Calculated properties

| Compound | Case | Functional | Remark | Harm. freq. [1/cm] |
|---|---|---|---|---|
| hydroxylated α-cristobalite SiO2(101) (single silanols, 4.9 OH/nm²) | gain peak (mostly the antisymmetric Si-O stretch of O bonded to two Si) in the infrared difference spectrum (after less before, reacting groups only, field normal to the surface, 20 cm-1 line width) of the step O-SiH2I* + H2O → O-SiH2(OH)* + HI (earlier: SiH2I2 binds at O-H and loses I as HI), slab model with a cell area of 1.6 nm² | r2SCAN+rVV10 | such values missed their lab check in r2SCAN+rVV10; the product may have lower forms | 1188 |